First-principles data

RbLaSiC4N8 (I-4), neutral Rb interstitial, 30-atom cell, from the pure elements | LDA (remark: doubtful: it includes the strain energy of another functional's geometry) | formation energy: 0.49 eV
LaCo2Ga5 (Immm), (100) surface, 7.9 Å film | BEEF-vdW | density of states within about 0.2 eV of the Fermi level: 0.789 states/eV per atom
LiBaGaP2 (C2/m), (100) facet, d_slab = 16.2 Å | HSE06 | electron affinity: 2.51 eV
SrMnTeO6 (P312), V_{O}^× defect, 27-atom simulation cell | HSE06 | calculated widest gap near the Fermi level: 1.538 eV | calculated gap between filled and empty levels: 1.538 eV | net spin moment of the cell: 9 μB | largest spin moment on one atom: 2.889 μB
Sc5Ga2Sn (Fmmm), Zn_{Sn} defect, 1 out of 4 | r2SCAN | density of states within about 0.4 eV of the Fermi level: 0.977 states/eV per atom
Sc5ZrIn4 (P4/mmm), (110) facet, d_slab = 9.3 Å | vdW-DF3-opt1 (remark: doubtful: it includes the strain energy of another functional's geometry) | surface energy: 1.25 J/m2
MgCdI4 (P2/m), 2D slab, 1L | r2SCAN | electron affinity: 3.87 eV
magnesium orthosilicate (Fddd) | r2SCAN | calculated band gap: 4.97 eV; vs expt.: Mg2SiO4 (forsterite, Pnma): band gap 8.8 eV